First-principles data

Bi2Se2Te, two-dimensional (2D) nanosheet, -2% in-plane biaxial strain; DFT (PBE); EA 4.62 eV
MoTe2, two-dimensional (2D) nanosheet, -1% in-plane biaxial strain; DFT (LDA); EA 3.81 eV
TiHf3Se8, two-dimensional (2D) nanosheet, +0.5% in-plane uniaxial strain perpendicular to the shortest lattice vector; DFT (PBEsol); EA 5.32 eV
InI, two-dimensional (2D) nanosheet; HSEsol; EA 2.57 eV
MoSSe, two-dimensional (2D) nanosheet; DFT (PBEsol) (remark: doubtful); EA 3.63 eV
AsSbSeTe2, two-dimensional (2D) nanosheet; HSEsol (remark: doubtful); EA 4.96 eV
GeBi2Te4, sheet, +2% uniaxial strain along a shortest lattice vector; SCAN (remark: doubtful); EA 4.47 eV
Mo2S3Se, sheet, -1.2% biaxial strain in its plane; MS2 (remark: doubtful); EA 4.41 eV
ZnCl2, two-dimensional (2D) nanosheet, -1% in-plane biaxial strain; DFT (PBE); EA 3.28 eV
W2Se3Te, two-dimensional (2D) nanosheet, +3.2% in-plane biaxial strain; RPBE (remark: doubtful); EA 3.68 eV
InBi2SbTe6, two-dimensional (2D) nanosheet; PBEsol+D3 (remark: doubtful); EA 4.62 eV
ScBiS3, two-dimensional (2D) nanosheet; DFT (PBE); EA 4.39 eV
GeTe, two-dimensional (2D) nanosheet; DFT (PBE); EA 3.38 eV
ScGe2SbS5, sheet, +1.5% biaxial strain in its plane; PBEsol+SOC (remark: doubtful); EA 5.80 eV
GeSb2SeTe3, sheet, +1.2% uniaxial strain in its plane, at right angles to a shortest lattice vector; DFT (PBEsol) (remark: doubtful); EA 5.11 eV
SnO, sheet, -1.6% biaxial strain in its plane; HSE06@PBE; EA 2.76 eV